DFT results

crystal, case, functional, result
reactant-side complex on the gas-phase pathway from WCl₅ + B(OH)(OSiH₃)₂ to W(OB(OSiH₃)₂)Cl₄ + HCl, doublet; second reactant: a molecular model of boron's hydroxyl; surface modeled: silica, ωB97X-D3(BJ), W–Cl distance (bond broken in the reaction) 2.32 Å; Mayer bond order of the reaction's scissile W–Cl bond 1.05; H–O distance (bond broken in the reaction) 0.97 Å; Mayer bond order of the reaction's scissile H–O bond 0.86; d(W–O) for the bond formed by the reaction 2.23 Å; bond order (Mayer) of the W–O bond formed on going from reactants to products 0.29
the transition state of the gas-phase protolysis WCl5 + HI → WCl4I + HCl, doublet path, ωB97X-D3(BJ), breaking W–Cl bond length 2.48 Å; Mayer bond order of the breaking W–Cl bond 0.67; breaking H–I bond length 1.80 Å; Mayer bond order of the breaking H–I bond 0.59; d(W–I) of the forming bond 2.85 Å; MBO(W···I) for the bond being formed 0.60
the gas-phase protolysis WOCl4 + CH3OH → WO(CH3O)Cl3 + HCl, -, ωB97X-D3(BJ), "reacting W-Cl bond length in reactant 1 2.28 Å; Mayer bond order in reactant 1 of the W–Cl bond involved in the reaction 1.10; Hirshfeld stockholder charge of the first reactant's tungsten atom 0.69 e; H–O bond length (reacting bond, second reactant) 0.96 Å; BO_Mayer(H–O) of the reacting bond in reactant 2 0.98"
TS of the ligand exchange WOCl₄(g) + Al(CH₃)₃(g) → WO(CH₃)Cl₃(g) + Al(CH₃)₂Cl(g), "S = 0 pathway, step 2 of 2", ωB97X-D3(BJ), W–Cl distance (bond broken in the reaction) 2.87 Å; Mayer bond order of the reaction's scissile W–Cl bond 0.29; Al–C distance (bond broken in the reaction) 2.45 Å; Mayer bond order of the reaction's scissile Al–C bond 0.23; d(W–C) for the bond formed by the reaction 2.23 Å; bond order (Mayer) of the W–C bond formed on going from reactants to products 0.88
vapor-phase SiH₂ insertion into a bond of WO₂Cl₂ producing WO₂(SiH₂Cl)Cl, -, ωB97X-D3(BJ), interatomic distance of the former W–Cl bond in the product 3.61 Å; BO_Mayer(W–Cl) of the broken bond in the product 0.05; d(W–Si) of the new bond in the product 2.55 Å; MBO(W–Si) for the new bond in the product 0.90; d(Si–Cl) of the new bond in the product 2.06 Å; MBO(Si–Cl) for the new bond in the product 1.12
WOCl₄ + AlH(CH₃)₂ → WH(O)Cl₃ + Al(CH₃)₂Cl (gas-phase ligand exchange), -, ωB97X-D3(BJ), "reacting W-Cl bond length in reactant 1 2.28 Å; Mayer bond order in reactant 1 of the W–Cl bond involved in the reaction 1.10; Hirshfeld stockholder charge of the first reactant's tungsten atom 0.69 e; Al–H bond length (reacting bond, second reactant) 1.59 Å; BO_Mayer(Al–H) of the reacting bond in reactant 2 0.94; q(Al) (Hirshfeld, second reactant) 0.55 e"
the transition state of the gas-phase protolysis WOCl4 + HCOOH → WO(HCOO)Cl3 + HCl, singlet path, ωB97X-D3(BJ), breaking W–Cl bond length 4.10 Å; Mayer bond order of the breaking W–Cl bond 0.06; breaking H–O bond length 1.98 Å; Mayer bond order of the breaking H–O bond 0.00; d(W–O) of the forming bond 1.98 Å; MBO(W···O) for the bond being formed 0.92
intermediate in the gas-phase formation of WH(O)₂Cl and BH₂Cl from WO₂Cl₂ and BH₃ via ligand exchange, "S = 0, new bonds formed and old bonds not yet broken", ωB97X-D3(BJ), W–Cl distance (bond broken in the reaction) 2.44 Å; Mayer bond order of the reaction's scissile W–Cl bond 0.57; B–H distance (bond broken in the reaction) 1.29 Å; Mayer bond order of the reaction's scissile B–H bond 0.58; d(W–H) for the bond formed by the reaction 1.89 Å; bond order (Mayer) of the W–H bond formed on going from reactants to products 0.34